First-principles data

GW (G₀W₀@r²SCAN) gives Li3Be2PO4F4 (I-4) (start: r²SCAN) a calculated Eg of 10.89 eV.

r²SCAN+rVV10 gives Al2Co2S5 (R3m) a site magnetic moment (max.) of 2.34 μB, a magnetization of 0.00 T and a magnitude of the spin polarization at the Fermi level of 0.00 %.

r2SCAN meta-GGA gives Mn2Mg3N4 (C2/m) a formation enthalpy of -0.72 eV per atom.

r2SCAN meta-GGA predicts that TaZrSc2N5 (P-1) has a V/N of 11.4 Å^3/atom.

r2SCAN meta-GGA predicts that InSc2Ba3NaAs2O5 (I-4m2) has a crystallographic density Dx of 5.45 g/cm^3, an E_hull (compound itself excluded from the hull) of 11 meV atom⁻¹ and a cohesive energy Ec of 5.22 eV per atom.

DD-r²SCANH gives Al2MgO4 (R3m) a smallest vertical gap relative to the band gap Eg, both from DD-r2SCANH of 0.00 eV.

r²SCAN+U predicts that Mn3CaNa2Si6O18 (P1) has a site magnetic moment (max.) of 4.02 μB, a magnetization of 0.00 T and a magnetic energy difference ΔE = E_other − EFM (lowest-energy other order) of -2 meV per magnetic atom.

r2SCAN meta-GGA predicts that the GaMn4Ge(111) surface (P4/nmm) has an electron work function of 4.12 eV.

r2SCAN meta-GGA predicts that Ba2As (I-42d) has a net spin moment of 0.00 μB/atom.

r2SCAN meta-GGA gives Ni7B (R-3) a crystallographic density Dx of 8.67 g/cm^3, an E_hull (compound itself excluded from the hull) of 136 meV atom⁻¹, a cohesive energy Ec of 4.83 eV per atom and an electronic density of states at the Fermi level N(EF) of 1.17 per eV per atom.

GGA-PBEsol predicts that the Sn2V(011) surface (Fddd) has an electron work function of 4.24 eV.

r²SCAN+rVV10 predicts that Ru2FeS6 (Pca2_1) (NSP calculation) has a formation enthalpy of -0.67 eV per atom.

r²SCAN+U predicts that NiTeO4 (Pnc2) has a maximum altermagnetic spin splitting of 0.22 eV, a mean altermagnetic band splitting of 0.036 eV and an energy of the lowest non-altermagnetic order relative to the lowest altermagnetic order of 1.5 meV per magnetic atom.

r2SCAN meta-GGA gives the NiCo3Ta2(10-17) surface (R-3m) an E_surf of 2.85 J m-2.

r2SCAN meta-GGA gives Li2NaB3C3 (Pnma) a crystallographic density Dx of 2.35 g/cm^3, an E_hull (compound itself excluded from the hull) of 23 meV atom⁻¹ and a cohesive energy Ec of 5.39 eV per atom.

r²SCAN+U gives FeZnO2 (Fdd2) a formation enthalpy of -1.52 eV per atom.

r²SCAN+U+rVV10 gives BiFe3O6 (P212121) a net spin moment of 0.50 μB/atom.

r²SCAN+rVV10 gives H2Si3CO5 (Cm) a V/N of 15.1 Å^3/atom.

HSE06 hybrid DFT predicts that MgHfO2(OH)2 (P21/c) has a calculated Eg of 6.43 eV.

r²SCAN+U predicts that TaMnO4 (I4_1md) has a net spin moment of 0.67 μB/atom.

r²SCAN+rVV10 predicts that MoSbS4 (P2_1/c) has a net spin moment of 0.00 μB/atom.

r2SCAN meta-GGA predicts that FeSc (Fd-3m) has a site magnetic moment (max.) of 2.71 μB, a magnetization of 0.55 T, a magnitude of the spin polarization at the Fermi level of 60 % and a magnetic energy difference ΔE = E_other − EFM (lowest-energy other order) of 74 meV per magnetic atom.

r2SCAN meta-GGA gives Pt7Pd6CoFe4 (Amm2) a calculated Eg of 0.00 eV.

r²SCAN+rVV10 gives WTiS4 (P3m1) (NSP calculation) a crystallographic density Dx of 5.31 g/cm^3, a cohesive energy Ec of 5.44 eV per atom and an electronic density of states at the Fermi level N(EF) of 0.157 per eV per atom.